Li2ZrF6 (space group P-31m), (10-11) surface, 9.5 Å film
functional: DFT-PBEsol
surface energy: 0.4 J/m²

Zr3Hf2Se7Te3 (space group Cm, monoclinic)
functional: HSE06+D3(BJ)
remark: doubtful: it includes the strain energy of another functional's geometry
formation energy: -1.4 eV per atom

VMoNb2S8 (space group P-6m2, hexagonal), point defect Br_{S} (site 2 of 4), 1 in every 24 substituted
functional: PBEsol+DMFT
largest lasting moment of a d shell in the paramagnet: 0.587 μB
largest instantaneous moment of a d shell: 1.843 μB

ordered HfS1.5Se0.5 (space group P3m1, trigonal), point defect As_{S} (site 1 of 6), 4.17% As doping
functional: optB86b-vdW
remark: doubtful: the moment doesn't fit the electron count, so bands are partly filled on this k-mesh
net spin moment of the cell: 0.555 μB
largest spin moment on one atom: 0.102 μB

MnCaF6 (space group C2/m, monoclinic), (010) surface plane, 11.4 Å slab
functional: DFT-PBEsol
remark: doubtful: the result may have an error that comes from the set-up or the analysis
largest spin moment on one atom: 2.456 μB

Ga5In3P2As6 (space group P1, triclinic)
functional: DFT-HSE06
computed widest gap near the Fermi level: 0.847 eV
computed gap between filled and empty levels: 0.847 eV

Pu2C3-type gadolinium sesquicarbide, point defect Ba_{Gd}, 6.25% Ba doping
functional: DFT-r2SCAN
density of states within about 0.4 eV of the Fermi level: 0.363 states/eV per atom
spin polarisation near the Fermi level: -22.42 %
net spin moment of the cell: 106.6 μB
largest spin moment on one atom: 7.032 μB

titanium monoxide (space group P-62m, hexagonal), point defect Nb_{Ti} (3-fold site), 1 in every 18 substituted
functional: DFT-HSE06
remark: doubtful: the average over energy may be far from the value at the Fermi level itself, and can even change the other way
density of states within about 0.4 eV of the Fermi level: 0.198 states/eV per atom